compound  space group  system  theory  remark  result  expt.
orthorhombic In2Sc2YN5  Amm2  -  PET-OMAD-S (machine-learned potential)  -  bulk modulus 177 GPa  -
Ti2Se3S  -  nanosheet  PET-MAD-S 1.6 (machine-learned potential)  -  energy of formation -1.34 eV per atom  -
β-Sn3N4  P63/m  -  PBE0@PBE  -  calculated smallest direct gap 1.937 eV  Sn3N4 (γ, spinel, Fd-3m): band gap 1.6 eV (direct, approximate)
Al2TaNbO8  Pnc2  -  HSE06@PBE  -  calculated smallest direct gap 5.022 eV  -
orthorhombic InY2N3  Immm  -  PET-MAD-S 1.6 (machine-learned potential)  -  energy of formation -1.33 eV per atom  -
orthorhombic Cd6S3SeTe2  Pmm2  -  PBEsol  -  volume 28.3 Å³ per atom  -
trigonal MoWS4  P-3m1  -  PBE  doubtful: it includes the strain energy of another functional's geometry  energy of formation -0.92 eV per atom  -
hexagonal SnZnTi4C2  P-6m2  -  PBEsol  -  density of states within about 0.2 eV of the Fermi level 0.450 states/eV per atom  -
orthorhombic Ti2N2O  Cmc21  -1.5% [100] uniaxial strain  PBE  -  calculated smallest direct gap 2.134 eV  -
rhombohedral Y2O3  R-3c  +1.5% biaxial strain parallel to (0001)  RPBE  -  mean electron mass 0.53 electron masses  -
CrMoN2  P-3m1  on the lattice of NbMoN2  r2SCAN  -  density of states within about 0.2 eV of the Fermi level 0.493 states/eV per atom; spin polarisation near the Fermi level 10.75 %; largest spin moment on one atom 2.756 μB  -
monoclinic Fe4MnO7  C2/c  -  PBE+U  -  net moment 0.00 μB per atom  -